Simulation summary

RS-DDH run on NaIrSe2 (#166) finished: calculated band gap = 1.39 eV
HSE06 run on CsNaMg2Bi2 (#99) finished: calculated band gap = 0.70 eV
PBEsol run on ZrZn2Sb (I-4m2) finished: elastic Debye temperature = 364.0 K
PET-OMAD-S (machine-learned potential) run on TaVC2 (#59) finished: lowest optical phonon at the zone centre (negative if imaginary) = 103.8 cm⁻¹
MACE-MPA-0 (machine-learned potential) run on Mg2ZnCdS4 (I-4) (remark: without LO-TO splitting) finished: top optical phonon = 328 cm-1
GAM run on LaCa4Mg (#123) finished: volume = 38.2 Å³/atom
rev-vdW-DF2 run on Ta8Ir (#139) finished: density of states within about 0.2 eV of the Fermi level = 0.889 states/eV per atom
r2SCAN-L run on Cu3Sc2AlO6 (#12) (remark: doubtful) finished: hole mass (harmonic mean over directions) = 2.994 m_e
SevenNet-l3i5 (machine-learned potential) run on AgLa2C3O9F (#187) finished: elastic constant C44 = 15.94 GPa, Poisson's ratio (Hill average) = 0.367, longitudinal speed of sound in a polycrystal = 5.186 km/s, transverse speed of sound in a polycrystal = 2.379 km/s, elastic Debye temperature = 341.2 K
HSE06 run on Hf2Nb2Ga (I4/mmm) finished: volume = 19.0 Å³/atom
r2SCAN run on MgYLu2O (#123), lattice parameters set to MgYSc2O values finished: density of states within about 0.2 eV of the Fermi level = 0.460 states/eV per atom, Drude plasma energy (mean over directions) = 3.473 eV, Drude plasma energy (in the basal plane) = 3.358 eV, Drude plasma energy (along c) = 3.692 eV, resistivity times mean free path, ρλ (mean over directions) = 18.70 10⁻¹⁶ Ω m², resistivity times mean free path, ρλ (in the basal plane) = 20.07 10⁻¹⁶ Ω m²
PBEsol run on V2Pb (#139) finished: bulk modulus = 143 GPa
r2SCAN run on ordered TaAl1.5In0.5 (#69) finished: energy of formation = 0.07 eV/atom
r2SCAN+D3(BJ) run on Au4Se4BrCl3 (#1) finished: mean distance from Br to its nearest neighbour = 2.441 Å
HSE06 run on FrRbAg2Te2 (#164) finished: energy of formation = -0.75 eV/atom
PBEsol on HSE06 bands with spin–orbit coupling run on GaAl2N3 (#44), uniaxial strain ε = +0.75% along [001] finished: electron mobility at 300 K (mean over directions) = 540.7 cm²/(V s), electron mobility at 300 K (along the stress) = 625.4 cm²/(V s), electron mobility at 300 K (across the stress, on average) = 498.4 cm²/(V s), hole mobility at 300 K (mean over directions) = 45.49 cm²/(V s), hole mobility at 300 K (along the stress) = 28.90 cm²/(V s), hole mobility at 300 K (across the stress, on average) = 53.78 cm²/(V s)